r2SCAN+rVV10 gives PbBiTe2Br (space group P63mc) a formation energy of -0.53 eV/atom.

r2SCAN gives Li5TcO6 (space group C2/m) a net magnetic moment of 0.00 μB/atom.